At the DFT-PBEsol level, the Fe_Mn defect in Mn1 Se4 Ta2 in P-1, No. 2 (1 of 4 replaced) shows a lattice constant a of 3.417 angstrom, a length of lattice vector b of 6.268 angstrom, a unit cell dimension c of 7.062 angstrom, a mean dopant-site bond length (CN = 6) of 2.561 angstrom and a change in average atomic volume of -0.976 %.

According to DFT-PBEsol, the V_Hg^× defect in Hg1 K2 Se4 Sn1 in I-42m, No. 121 (32-atom simulation cell, with respect to the elemental phases) has an energy of formation of 2.66 eV.

At the MS0 level, LaBiO3 in R-3 (remark: doubtful: it includes the strain energy of another functional's geometry) shows a formation energy of -2.41 eV per atom.

At the HISS level, a (101) slab of Li1 S2 Y1 in I41/amd, No. 141 (9.7 Å thick) shows an electron affinity χ of 3.04 eV.

According to DFT (r2SCAN), a neutral Ni vacancy in SrNi2Si2 in I4/mmm (25-atom cell, from the pure elements) has an energy of formation of 1.54 eV.

At the SOGGA level, Co8 Ti1 in I4/mmm, No. 139 shows a net magnetic moment μ of 1.16 μ_B/atom.

According to r2SCAN+D3(BJ)-ATM, the V_Y^× defect in Al2 Ga1 Pt4 Y1 in R-3m, No. 166 (calculated in a cell of 32 atoms) has a density of states N(E) averaged over approximately EF ± 0.4 eV of 0.314 states/eV per atom.

At the DFT (r2SCAN) level, Ruddlesden-Popper Rb3Cd2Cl7 (remark: doubtful) shows a harmonic mean of the directional hole effective masses of 2.010 m_e.

According to DFT (r2SCAN), the O_i^× defect in As6 Co1 Pd1 in C2/m, No. 12 (32-atom simulation cell, with respect to the elemental phases) has an energy of formation of -0.98 eV.

According to DFT (r2SCAN), Mg2C3 in Pnnm has a G_VRH of 49.50 GPa, a Hill-averaged Young's modulus of 126.8 GPa, a Poisson's ratio (Hill) of 0.280, a polycrystalline longitudinal elastic wave velocity vl of 8.501 km s⁻¹, a polycrystalline shear wave velocity of 4.697 km s⁻¹ and a Debye temperature derived from elastic moduli of 670.9 K.

At the hybrid DFT (HSE06) level, B6 Hf1 Sc2 in P6/mmm, No. 191 shows a density of states N(E) averaged over approximately EF ± 0.4 eV of 0.202 states/eV per atom.

At the DFT (r2SCAN) level, the N_O defect (site 1 of 8) in Al10 Mg1 O16 in R3m, No. 160 (1 of 16 replaced) shows a lattice constant a of 5.688 angstrom, a unit cell dimension c of 27.00 angstrom, a mean dopant-site bond length (CN = 4) of 1.983 angstrom and a change in average atomic volume of 0.908 %.

According to rev-vdW-DF2, Mg1 Sn1 Te4 Tl2 in I-42m, No. 121 has a calculated max. energy gap near EF of 0.622 eV and a calculated energy gap between occupied and unoccupied states of 0.622 eV.

According to DFT (LDA), Cs1 Na1 Po1 in P4/nmm, No. 129 has a K0 of 18 GPa.

At the r2SCAN+rVV10 level, the V_Sc^× defect in Ga2 Ge1 O8 Sc2 in C2/m, No. 12 (calculated in a cell of 26 atoms) (remark: doubtful) shows a calculated max. energy gap near EF of 2.271 eV.

According to hybrid DFT (HSE06), Cu2In2S3Te in C2 has a calculated max. energy gap near EF of 1.189 eV and a calculated energy gap between occupied and unoccupied states of 1.189 eV.